Simulation summary

Calculations on a Ge vacancy near the interface of SiO2 on relaxed Si0.25Ge0.75(001) (2.1 Å into the Si0.25Ge0.75 from interface 2, at a site bonded to 2 Ge + 2 Si) with DFT-HSE06 (remark: one site in one model) yield a net spin moment (charge state 0) of 0.00 μB and a shortest distance across the vacancy, Si-Ge (charge state 0) of 2.51 Å.
With HSE06 ΔSCF on r²SCAN geometries, we obtain for a Ga atom (neighbours O at 1.82, 1.83 and 1.86 Å; H at 1.64 Å; nearest metal Ga at 3.01 Å; 1.64 Å from the defect) at an O vacancy holding two H (charge +2; as one H on metal and a hydroxyl; the missing O was bonded to 1 In and 2 Ga; nearest metals Ga at 1.9 Å, In at 1.9 Å, Ga at 3.1 Å, Ga at 3.2 Å and Ga at 3.6 Å) in In-Ga-Zn oxide (amorphous, 2:3:1 metal atomic ratio) (remark: not checked against measurements; a learned potential made the glass; includes a lasting rearrangement of the glass; without the cell's charged background, about 0.2 eV higher per unit of positive charge) a core-level Ga 2p binding-energy shift (relative to its element's mean in the defect-free film) of 0.39 eV.
Calculations on the reaction OMe* → O* + CH3* (ligand's decomposition on a metal; following MeOH → OMe* + H) on Ir(111) surface, no adsorbates or surface termination groups (1.02 nm² cell) with transition-state theory on rev-vdW-DF2//r²SCAN+rVV10 (remark: not checked against measurements) yield a log10 of the rate constant of crossing the barrier in s⁻¹ (from the start of the path, 100 °C) of -4.5, a log10 of the rate constant of crossing the barrier in s⁻¹ (from the start of the path, 200 °C) of -0.8, a log10 of the rate constant of crossing the barrier in s⁻¹ (from the start of the path, 300 °C) of 1.6 and a log10 of the rate constant of crossing the barrier in s⁻¹ (from the start of the path, 400 °C) of 3.4.
Calculations on Pt migration by the vacancy mechanism in CuAl2 [I4/mcm] (starting from Pt on Al's site and a vacancy of Al, whose lowest pair has Pt moved to Cu's site) with optB86b-vdW on r²SCAN geometries (remark: the same calculation in r2SCAN missed its lab check) yield an activation energy of diffusion at a fixed vacancy concentration of 0.51 eV.
With HSE06 on r²SCAN geometries, we obtain for the 4H polytype of SiC (P6₃mc) in which thallium occupies 1.56% of the silicon sites (7.6×10²⁰ dopants per cm³) (periodic array of neutral dopants, site beside 4 C (hexagonal), at the undoped r2SCAN lattice, site symmetry 3m, no spin-orbit coupling) (remark: not checked against measurements; another form is close in energy, and other methods may prefer it; the valence band edge is ill-defined) a calculated mean energy of the lowest minority-spin impurity band in the gap (above the valence band edge) of 0.12 eV, a calculated bottom of the lowest minority-spin impurity band in the gap (above the valence band edge) of -0.01 eV, a calculated top of the lowest minority-spin impurity band in the gap (above the valence band edge) of 0.55 eV, a filling of the lowest minority-spin impurity band in the gap of 76 %, a share on Tl of the lowest minority-spin impurity band in the gap of 15 % and a share on Tl's neighbors of the lowest minority-spin impurity band in the gap of 32 %.
With DD-r²SCAN, we obtain for Ir on Ti's site in rutile TiO2 [P42/mnm] (net spin 3 μB at charge +2 and 2 μB at charge +1) (remark: depends on the cell's size) a transition level above valence band (+2/+1) of 1.10 eV and a transition level below conduction band (+2/+1) of 2.38 eV.
Calculations on the band of the Si-O stretch of OH bonded to Si (mixed with the bend of OH bonded to Si; the lower in wavenumber of 2 such; one mode per cell) at the reacting site before the step O-HfCl2(OH)* + H2O → O-HfCl(OH)2* + HCl (earlier: HfCl4 binds at O-H and loses Cl as HCl, then H2O replaces the grafted group's Cl with OH, releasing HCl) on alpha-cristobalite SiO2 (101) surface carrying 4.9 × 10¹⁴ single silanols/cm² (1.6 nm² cell) with rev-vdW-DF2 (remark: such values missed their lab check in r2SCAN+rVV10) yield a harmonic wavenumber of 904 cm-1.
Calculations on Cl-terminated Ge(111) (one Cl per top Ge) with 7.2 O per nm² adsorbed (1.25 nm² cell) with rev-vdW-DF2//r²SCAN+rVV10 (remark: a rebuilt layer, which a real surface needn't reach; r2SCAN+rVV10 missed its lab check on level shifts) yield a shift of the vacuum level from the unmodified surface (against the potential deep in the slab) of 0.14 eV.
With HISS, we obtain for a Zn-on-Ga substitution in β-gallium oxide (on the Ga site with 4 O neighbours at a mean 1.84 Å, net spin 1 μB at charge 0 and 0 μB at charge -1, in a metastable form at charge -1) (remark: such values missed their lab check) a relaxation energy (charge 0, from the geometry of charge -1) of 1.33 eV, a Huang Rhys factor (charge 0, from the geometry of charge -1) of 36, an effective phonon energy (charge 0, along the 0/-1 configuration coordinate) of 32 meV, a relaxation energy (charge -1, from the geometry of charge 0) of 1.51 eV, a Huang Rhys factor (charge -1, from the geometry of charge 0) of 36 and an effective phonon energy (charge -1, along the 0/-1 configuration coordinate) of 37 meV.
Calculations on an extra Ti atom in amorphous Si2N2O (charge +3, Fermi level at mid-gap, mean over cells' lowest sites) with DD-PBE0 on r²SCAN geometries (remark: not checked against measurements; a learned potential made the glass; the guest binds to a flaw of the glass in some cells) yield a solution energy (against a free Ti atom) of -2.21 eV.
With transition-state theory with Eckart tunneling on r²SCAN-D4//ωB97X-D3(BJ), we obtain for the gas-phase ligand-exchange reaction MoOF4 + BCl3 → MoOClF3 + BCl2F (remark: not checked against measurements) a log10 of the rate constant in cm³ molecule⁻¹ s⁻¹ (100 °C, high-pressure limit) of -16.3, a log10 of the rate constant in cm³ molecule⁻¹ s⁻¹ (200 °C, high-pressure limit) of -16.0, a log10 of the rate constant in cm³ molecule⁻¹ s⁻¹ (300 °C, high-pressure limit) of -15.7 and a log10 of the rate constant in cm³ molecule⁻¹ s⁻¹ (400 °C, high-pressure limit) of -15.5.
With a collision-limit estimate on CCSD(T)//PBE0-D3(BJ), we obtain for the gas-phase reaction Ir(Me-amd)(cod) → Ir(cod) + Me-amd (Me-amd: N,N'-dimethylacetamidinato, cod: 1,5-cyclooctadiene) (remark: not checked against measurements; the program warned about an electronic state) a log10 of an upper bound on the high-pressure rate constant in s⁻¹ (200 °C) of -31.4, a log10 of an upper bound on the high-pressure rate constant in s⁻¹ (300 °C) of -22.3 and a log10 of an upper bound on the high-pressure rate constant in s⁻¹ (400 °C) of -15.8.
Calculations on carbon substituting for oxygen together with added hydrogen near the amorphous Al2O3/amorphous InGaZnO4 interface (0.1 Å into the amorphous InGaZnO4 from interface 2) with HISS (remark: one site in one model; the passivant doesn't stay bonded at the defect; its depth differs with its charge; not checked against measurements) yield a binding energy (positive if bound) relative to a free H atom (charge +1 before and after) of 3.59 eV.
Calculations on clean monoclinic HfO2(001) substrate after CHF3 adsorption (coverage 0.95 per nm², intact) with r²SCAN+rVV10 (remark: not checked against measurements; the surface is metastable, as it has a lower form; a bond of the surface opens) yield an adsorption energy (negative if bound) of -0.74 eV.
Calculations on a surface Mg atom (bonded to 5 O; 2.2 Å below the adsorbate-free surface's top heavy atom) beside reacted NF3 (split into FN (on Mg and O) and 2 × F (on Mg)) on bare MgO(100) surface (coverage 0.71 per nm²) with PBEsol ΔSCF on r²SCAN+rVV10 geometries (remark: its lab check passed, but had no case like this; other products may be lower) yield a core-level Mg 2p3/2 binding-energy shift (relative to the substrate's own line) of 0.48 eV.
Calculations on a Ga atom (bonded to 4 O; 3.29 Å from the defect) at an O vacancy (charge 0; the missing O was bonded to 2 In and 2 Zn; nearest metals Zn at 1.6 Å, In at 1.9 Å, In at 2.4 Å, Zn at 2.6 Å and Ga at 3.3 Å) in amorphous In-Ga-Zn oxide (In:Ga:Zn = 1:1:2) with LAK on r²SCAN geometries (remark: such values missed their lab check; a learned potential made the glass) yield a quadrupole coupling C_Q of ⁷¹Ga of 11.5 MHz.
With r²SCAN molecular dynamics, we obtain for the recoil ejection of CuCl from the surface of initially adsorbate-free Cu(111) slab with Cl added at an areal density of 9.1 nm⁻² (kick along the outward normal to the group CuCl as a whole with ligands that it shared with its neighbours, which has 9 Cu-Cu, 2 Cu-Cl and 2 Cl-Cu bonds to the surface and whose Cu lies 1.60 Å below the highest atom, 0.66 nm² cell at 0 K) (remark: not checked against measurements) an outward kinetic energy left to the CuCl once it has escaped (estimated after a recoil of 5.297 eV) of 0.19 eV, an outward kinetic energy left to the CuCl once it has escaped (estimated after a recoil of 5.576 eV) of 0.72 eV and an outward kinetic energy left to the CuCl once it has escaped (estimated after a recoil of 6.179 eV) of 1.50 eV.
With transition-state theory on RPBE//r²SCAN+rVV10, we obtain for the reaction GeH3* → GeH2* + H* (decomposition of an adsorbed fragment; the group's H moves to a surface Ge atom that is three or more bonds from its site, and its Ge atom bonds to a surface Ge atom that is two bonds from its site) at the two atoms of one dimer (Ge-GeH3 and Ge-H) on Ge-terminated Si(001)-(2×1), clean apart from the reaction site, with Ge as the top atomic layer (2.36 nm² cell) (remark: r2SCAN+rVV10 missed its lab check on barriers; a state with two lone dangling bonds may have a lower, spin-polarized form) a log10 of the rate constant of crossing the barrier in s⁻¹ (400 °C) of 3.9, a log10 of the rate constant of crossing the barrier in s⁻¹ (600 °C) of 5.8, a log10 of the rate constant of crossing the barrier in s⁻¹ (800 °C) of 6.9 and a log10 of the rate constant of crossing the barrier in s⁻¹ (1000 °C) of 7.8.
Calculations on a Ga–vacancy defect pair (Ga(In)–V(In)) in bixbyite indium oxide (on the In site with 6 O neighbours at a mean 2.19 Å and the In site with 6 O neighbours at a mean 2.19 Å, net spin 1 μB at charge 0 and 0 μB at charge -1) with DFT-r2SCAN (remark: a lower electronic state was found; the host also self-traps holes; from an extrapolated curve; such barriers missed their lab check, and real ones can be far lower) yield a classical capture barrier from the configuration-coordinate curves (hole capture at charge -1) of 0.09 eV.
With RPBE on r²SCAN geometries, we obtain for a Re-on-Si substitution in niobium disilicide [P6222] (remark: not checked against measurements) a solution energy (against bulk Re and bulk Si) of 2.41 eV.
With ωB97X-D3(BJ), we obtain for the transition state of the gas-phase abstraction Ir(Me-amd)(CO)2 + CH3 → Ir(CH3NC(CH3)NCH2)(CO)2 + CH4 (doublet path; Me-amd: N,N'-dimethylacetamidinate) a C-H distance (breaking bond) of 1.27 Å, a C-H Mayer bond order (breaking bond) of 0.61, a C-H distance (forming bond) of 1.46 Å and a C-H Mayer bond order (forming bond) of 0.43.
With r²SCAN+rVV10//rev-vdW-DF2, we obtain for Cl elimination from adsorbed SiCl4 to adsorbed SiCl3 on Si-terminated IrSi(011) (lattice axes b < a < c) carrying 19.1 Ir/nm² (1.57 nm² cell) (remark: the same calculation in rev-vdW-DF2 missed its lab check on clean surfaces' barriers; it binds differently on the clean surface) an energy of the transition state less that on the clean surface, both relative to the gas of -0.87 eV.
Calculations on the product complex of the gas-phase abstraction Ru(acac)3 + OH → Ru(CH3C(O)CHC(CH2)O)(acac)2 + H2O (triplet; acac: acetylacetonate) with ωB97X-D3(BJ) yield an entropy at 298 K and 1 bar relative to the separated reactants of -130.9 J/(mol K), a total Hirshfeld charge on the first reactant's atoms of 0.20 e and a net spin population on the first reactant's atoms of 2.00.
Calculations on the gas-phase dissociative electron attachment e⁻ + ZrCl3(dmae) → ZrCl3⁻ + dmae (dmae: 2-dimethylaminoethoxo) with r²SCAN-D4//ωB97X-D3(BJ) (remark: not checked against measurements; a ground state's spin is unsure) yield a thermochemical threshold energy at 0 K of 3.92 eV.